AuRbTe (P6₃/mmc, no. 194), I_{Te} center, 1 of 8 replaced by BLYP+D3 -> computed gap between filled and empty levels 0.000 eV
ordered Cd₀.₈Zn₀.₂S (Imm2, no. 44), (100) surface, thickness t = 8.1 Å by DFT (PBEsol) -> computed band gap 1.8 eV
rutile-type ZrO₂ by HSE06 hybrid DFT -> computed widest gap near the Fermi level 5.222 eV, computed gap between filled and empty levels 5.222 eV; vs lab value: ZrO2 (phase not stated): band gap = 5.8 eV
RbGeSbBr6 (P312), (11-20) surface, 7.2 Å film by r2SCAN meta-GGA (remark: doubtful: it includes the strain energy of another functional's geometry) -> surface energy 0.1 J/m2
Pt2Bi3Te (P-3), Pd substituting for Pt (next to 6 Bi), 1 in 12 by rev-vdW-DF2 (remark: doubtful: it includes the strain energy of another functional's geometry) -> substitution energy 0.2 eV
Ni₂Pd₂PtFe₅ (P4mm, no. 99) by r2SCAN meta-GGA -> density of states within about 0.4 eV of the Fermi level 0.645 states/eV per atom, spin polarisation near the Fermi level -57.78 %, largest spin moment on one atom 3.100 μB
PdAuBi4 (P21/c), (010) surface, 3.4 Å film by HSE06 hybrid DFT -> work function 4.6 eV
Cu₅Sb (C2/m, no. 12), Bi_{Sb} center, 1 of 6 replaced by r2SCAN meta-GGA -> lattice constant a 8.167 Å, lattice constant b 3.767 Å, lattice constant c 5.523 Å, mean distance from the doped site to its 12 nearest neighbours 2.790 Å, change in volume per atom 1.294 %